DFT results

ωB97M-V//r²SCAN+rVV10 run on silanol-terminated SiO2(101) in the α-cristobalite structure, α_OH = 4.9 OH/nm² (single silanols only), reaction O-Sb(OEt)2* + Te(SiMe3)2 → O-Sb(OEt)(Te(SiMe3))* + SiMe3(OEt) (ligand swap with a co-reactant; following O-H* + Sb(OEt)3 → O-Sb(OEt)2* + EtOH; the grafted Sb is bonded to one O of the surface), 1.63 nm² cell (remark: not checked against measurements) finished: binding energy before reaction (negative if bound) = -0.85 eV, reaction energy with both reactants and products at infinite separation = -0.87 eV, reaction energy from separated reactants to adsorbed products, before desorption = -0.74 eV